Crystal, Space group, System, Method, Remark, Result
the reaction Ru(tmm)(CO)3* → Ru(CH2C(CH)CH2)(CO)3* + H* on Ru(10-15) precovered with 8.9 O per nm², -, "1.69 nm² cell, tmm: trimethylenemethane", harmonic transition-state theory on RPBE//rev-vdW-DF2, "the layer rearranges into a higher form than its reference, and a lower one may exist; an adsorbed state may be short-lived; the layer has a lower arrangement that the search missed; the search may have missed a lower arrangement of the layer; the barrier may be too low, as DFT didn't follow the whole path; may be too fast, as any rise to the separated fragments isn't counted", log10 of the forward rate constant in s⁻¹ (200 °C) 0.0; log10 of the forward rate constant in s⁻¹ (300 °C) 2.3; log10 of the forward rate constant in s⁻¹ (400 °C) 3.9
(0001)-oriented β-Si3N4 with 6.0 F per nm² and 6.0 NH per nm², -, "F atom (bonded to Hf; one of 4 alike) of intact adsorbed HfF4, coverage 0.67 per nm²", PBEsol ΔSCF on r²SCAN+rVV10 geometries, not checked against measurements, core-level F 1s binding-energy shift (relative to F bonded to Hf in gaseous HfF4) -1.65 eV
amorphous Ga-Zn-O with Ga:Zn = 5:1, -, "O atom (neighbours Ga at 1.87 Å (which has 4 O), Ga at 1.95 Å (5 O), Ga at 2.00 Å (4 O); 1.79 Å from the defect) at an O vacancy with one H 2.9 Å away (charge 0; as H on metal; the missing O was bonded to 3 Ga; the metals nearest to the vacant site are Ga at 1.7 Å, Ga at 1.8 Å, Ga at 2.2 Å, Ga at 3.4 Å and Ga at 3.4 Å)", HSE06 on r²SCAN geometries, not checked against measurements; a learned potential made the glass; this form is never the stable one in HSE06, isotropic ¹⁷O hyperfine coupling -68.5 MHz; principal ¹⁷O hyperfine value (smallest in size) -55.0 MHz; principal ¹⁷O hyperfine value (middle in size) -55.8 MHz; principal ¹⁷O hyperfine value (largest in size) -94.7 MHz
reaction IrCp(CO)2* + O* → Ir(cyclo[CCHCHCHCH])(CO)2* + OH* on Ir(111) precovered with 7.4 O per nm², -, 1.61 nm² cell, RPBE//rev-vdW-DF2, it binds differently on the clean surface; the clean surface's cell may differ in width, "energy of the transition state less that on the clean surface, both relative to the gas 2.62 eV"
"shorted capacitor of (0001)-oriented wurtzite-type GaN with (001)-oriented, VO2-terminated SrVO3 electrodes", -, "8 cation planes thick, cubic perovskite SrVO3 strained to fit the film, abrupt single-domain model, planes counted from the interface that the polarization points away from", r²SCAN+rVV10, not checked against measurements; an electrode reconstructed, density of states at the Fermi level in cation plane 7 0.0052 per eV per cation; density of states at the Fermi level in cation plane 8 0.034 per eV per cation
Si–H bond scission by HF(aq) in the SiH(SiH3)F–H cluster model of Si, -, "3 further explicit waters, etchant at 1 mol/L, associative path", r²SCAN-D4/SMD//B3LYP-D4, this method missed its lab check, "Gibbs energy of the reactant complex relative to the separated reactants (25 °C) 26.8 kJ/mol; Gibbs energy of the intermediate relative to the separated reactants (adduct, 25 °C) 26.8 kJ/mol; Gibbs energy of the second transition state relative to the separated reactants (Si-H breaks and H transfer, 25 °C) 39.8 kJ/mol; Gibbs energy of the product complex relative to the separated reactants (25 °C) -64.2 kJ/mol"
amorphous 1:4:1 indium-gallium-zinc oxide, -, "O atom (neighbours Ga at 1.88 Å (which has 4 O), Ga at 1.95 Å (5 O), Ga at 1.96 Å (4 O); 3.83 Å from the defect) at an O vacancy holding one H (charge +1; as H on metal; the missing O was bonded to 2 Ga and 1 Zn; nearest metals Ga at 1.7 Å, Ga at 2.2 Å, Zn at 2.7 Å, Ga at 2.9 Å and Ga at 3.5 Å)", LAK on r²SCAN geometries, such values missed their lab check; a learned potential made the glass, quadrupole coupling C_Q of ¹⁷O 4.97 MHz; field-gradient asymmetry η 0.39
amorphous In-Ga-O with In:Ga = 2:1, -, "O atom (bonded to 3 In and 1 Ga; 3.64 Å from the defect) at an O vacancy holding two H (charge +2; as one H on metal and a hydroxyl; the missing O was bonded to 2 In and 2 Ga; nearest metals Ga at 1.9 Å, In at 2.2 Å, In at 2.3 Å, Ga at 3.3 Å and Ga at 3.5 Å)", r2SCAN, such values missed their lab check; a learned potential made the glass, quadrupole coupling C_Q of ¹⁷O 1.44 MHz; field-gradient asymmetry η 0.57
RuAl (ruthenium monoaluminide), Pm-3m, "Hf randomly substituted for Al, 11.8 per 100 lattice sites, or 24% of the Al sites, atoms at rest, averaged over directions", LDA + Kubo-Greenwood on PBEsol geometries, -, residual resistivity 42.2 μΩ cm; residual resistivity per defect concentration 3.6 μΩ cm per % of sites
4H-carborundum, P63mc, "beryllium–scandium defect pair (BeSi–ScSi), in its lowest form at each charge", HSEsol, not checked against measurements, "relaxation volume (charge -1, Fermi level at the valence band top) 3.1 Å³; relaxation volume (charge -1, Fermi level at the conduction band bottom) 2.7 Å³; slope of the formation energy with tensile biaxial strain in the (001) plane (charge -1, Fermi level at the valence band top) 11 meV/%; slope of the formation energy with tensile strain under uniaxial stress along [100] (charge -1, Fermi level at the valence band top, minimum over orientations) -139 meV/%; slope of the formation energy with tensile strain under uniaxial stress along [100] (charge -1, Fermi level at the valence band top, maximum over orientations) 186 meV/%"
protonolysis reaction W(CH3O)Cl5(g) + CH3OH(g) → W(CH3O)2Cl4(g) + HCl(g), -, -, PBE0-D3(BJ)//ωB97X-D3(BJ) (ωB97X-V for some structures), "the same calculation in ωB97M-V missed its lab check on activation energies; part of the path wasn't followed, so the barrier may be higher", "activation enthalpy at 298 K (from separated reactants, singlet path) 60.3 kJ/mol"
third transition state in the aqueous cleavage of the Si-O bond of Si(CH3)2F-OSiH3 (a cluster model of a low-k organosilicate) by water, -, "3 further explicit waters, in pure water, associative path; at this point: Si-O breaks and H transfer", B3LYP-D4/C-PCM, -, Si-O distance (bond to the leaving group) 1.954 Å; magnitude of the imaginary frequency 294 cm-1
AlSb (F-43m) at 6.25% Cd occupancy of the Al site (1.1×10²¹ Cd atoms per cm³), -, "periodic array of neutral dopants, at the undoped r2SCAN+rVV10 lattice, no spin-orbit coupling", r2SCAN, the same calculation in HSE06 missed its lab check, calculated change in the band gap on doping (between the host-like band edges) -0.069 eV
the reaction Mo((CH3)3CN)2Cl* + Al(CH3)3Cl* → Mo((CH3)3CN)2(CH3)Cl* + Al(CH3)2Cl* on Mo(110), -, -, harmonic transition-state theory on r²SCAN+rVV10//rev-vdW-DF2, "the same calculation in rev-vdW-DF2 missed its lab check on barriers; a pose with a barely broken bond is lower; the path may rise further; a lower minimum lies just before the saddle; only an estimate, as no saddle converged; further bonds break past the saddle", "log10 of the forward rate constant in s⁻¹ (200 °C, per site at unit coverages) 6.5; log10 of the forward rate constant in s⁻¹ (300 °C, per site at unit coverages) 7.2; log10 of the forward rate constant in s⁻¹ (400 °C, per site at unit coverages) 7.6"
SiO2(101) surface in the α-cristobalite phase with a silanol number of 4.9 OH/nm² (single silanols), -, "etch step (*O)SiF(CH3)2 + HCl(g) → *OH + SiClF(CH3)2(g) (HCl breaking the last Si-O back bond), 1.63 nm² cell", HSE06-D3(BJ)//r²SCAN+rVV10, -, "lowest unoccupied level of the slab (after the step, with any gaseous product gone, relative to vacuum) -1.44 eV"
"magnesium and hafnium co-doped AlN, hexagonal BN-like polymorph with planarity enforced, 8.33% and 8.33% of cation sites respectively", -, "clamped to the wurtzite phase's (0001) plane at +2% biaxial strain, one quasi-random Al40Mg4Hf4N48 cell", r²SCAN+rVV10, not checked against measurements, energy relative to the wurtzite film 191.3 meV per formula unit
amorphous In-Zn oxide (In:Zn = 1:3), -, "Zn atom (neighbours O at 1.97, 1.99, 2.00 and 2.00 Å; nearest metal Zn at 2.75 Å), defect-free, quenched sample 6", r2SCAN, not checked against measurements; a learned potential made the glass, initial-state Zn 1s binding-energy shift (relative to its element's mean in the defect-free film) -0.27 eV
amorphous In-Zn-O with In:Zn = 5:1, -, "O atom (bonded to 3 In and 1 Zn; 2.79 Å from the defect) at interstitial H (charge -1; as H on metal; nearest metals In at 1.8 Å, Zn at 1.9 Å, In at 2.8 Å, Zn at 2.9 Å and In at 2.9 Å)", r2SCAN, "not checked against measurements; a learned potential made the glass; usually not the lowest form at this charge; without the cell's charged background, about 0.2 eV higher per unit of positive charge; with the core hole its sign may differ", initial-state O 1s binding-energy shift (relative to its element's mean in the defect-free film) 0.14 eV; initial-state O 1s binding-energy shift (relative to the same atom without the defect) -0.12 eV
o-hafnium(IV) oxide, Pca21, "nitrogen on the oxygen site (NO), on the O site with 4 Hf neighbours at a mean 2.18 Å, net spin 0 μB at charge +5 and 1 μB at charge +4, in a metastable form at charge +5", r2SCAN, it has rearranged away from the named sites; one charge is never the lowest (negative U); an unsure charge correction; one charge would lose its carrier to a band; a lower structure may be missing; from an extrapolated curve; such values missed their lab check, "relaxation energy (charge +5, from the geometry of charge +4) 0.77 eV; Huang Rhys factor (charge +5, from the geometry of charge +4) 23"
clean Ge(001)-2×1, -, "band of the scissor of SiH2 bonded to C and Ge (one mode per cell) at the reacting site after the step SiH3CH3(g) → SiH2CH3* + H* (at the two atoms of one dimer (bare Ge and bare Ge)), 2.6 nm² cell", r²SCAN+rVV10, not checked against measurements; the product may have lower forms, "infrared intensity (per cell, field normal to the surface) 4.3 km/mol"
bare AlN(10-10), -, "N atom (in C6H18N3Ti; bonded to 2 C and Ti) of the adsorbed product of the step Ti(NMe2)4 → Ti(NMe2)3* + NMe2*, coverage 1.08 per nm²", HSE06 ΔSCF on r²SCAN+rVV10 geometries, "its lab check passed, but had no case like this; the product may have lower forms", "core-level N 1s binding energy (from the vacuum level of the adsorbate-free surface, calibrated to one measured line) 402.99 eV; core-level N 1s binding-energy shift (relative to the substrate's own line) 1.87 eV"
amorphous Ga-Zn oxide (Ga:Zn = 1:1), -, "Ga atom (neighbours O at 1.86, 1.90 and 1.91 Å; H at 1.56 Å; nearest metal Ga at 2.93 Å; 1.56 Å from the defect) at an O vacancy holding one H (charge -1; as H on metal; the missing O was bonded to 1 Ga and 3 Zn; nearest metals Ga at 1.8 Å, Zn at 2.6 Å, Zn at 2.6 Å, Zn at 2.7 Å and Ga at 2.8 Å)", LAK ΔSCF on r²SCAN geometries, "not checked against measurements; a learned potential made the glass; metals trap two of the electrons; includes a lasting rearrangement of the glass; without the cell's charged background, about 0.2 eV higher per unit of positive charge", core-level Ga 2p binding-energy shift (relative to its element's mean in the defect-free film) 0.55 eV
one added water molecule (whole or as two hydroxyls) in amorphous In-Ga-Zn oxide (In:Ga:Zn = 2:1:2), -, -, HISS, "a learned potential made the glass; not checked against measurements, and a related check on crystals missed", standard deviation over sites beside voids of the energy as two hydroxyls less that as the whole molecule 0.33 eV
gaseous Ni(allyl)2, -, name: bis(allyl)nickel, binary-encounter-Bethe (BEB) theory on G0W0 levels//ωB97X-D3(BJ), not checked against measurements, total electron-impact ionization cross section at 50 eV 20.0 Å²; total electron-impact ionization cross section at 70 eV 21.2 Å²; total electron-impact ionization cross section at 100 eV 20.9 Å²; total electron-impact ionization cross section at 200 eV 17.2 Å²; total electron-impact ionization cross section at 500 eV 10.7 Å²; total electron-impact ionization cross section at 1000 eV 6.65 Å²